DFT results

Within DFT-r2SCAN, VMoCoAgZnSi in P-1 is found to have a maximum magnetic moment on an individual atom of 1.63 μ_B, a magnetization of 0.00 T, an abs(P(EF)) of 0.00 % and a ferromagnetic stabilization energy relative to the lowest competing magnetic order of -12 meV per magnetic atom. monoclinic Mn2TiO6 in P2_1, #4 was studied in DFT-r2SCAN, where its maximum magnetic moment on an individual atom equals 2.43 μ_B, its magnetization equals 0.00 T and its ferromagnetic stabilization energy relative to the lowest competing magnetic order equals -21 meV per magnetic atom.